Formula	Case	Method	Remark	Result
(101) surface of α-cristobalite SiO2 with 4.9 Q³ silanols per nm²	reaction O-SiH2(NEt2)* + NH2 → O-SiH(NEt2)* + NH3 (hydrogen abstraction by a radical; following O-H* + SiH2(NEt2)2 → O-SiH2(NEt2)* + HNEt2; the grafted Si is bonded to one O of the surface), lateral cell size 1.63 nm²	r2SCAN+rVV10	-	highest occupied level of the slab (before the step, relative to vacuum) -6.23 eV; lowest unoccupied level of the slab (before the step, relative to vacuum) -1.05 eV; change in the cell's outward dipole (at the transition state, from the surface before the step) 0.33 e Å
Si(100)-2×1 fully covered by H–Si–Si–NH2 dimers with the same orientation along the row	full inhibitor layer of aniline (bound by aniline → C6H6N* + H*, opening a bond of the surface), 1.18 nm² slab cell, inhibitor loading 2.5 molecules/nm²	r2SCAN+rVV10	this layer may not form	highest occupied level of the slab (relative to vacuum) -4.66 eV; lowest unoccupied level of the slab (relative to vacuum) -3.05 eV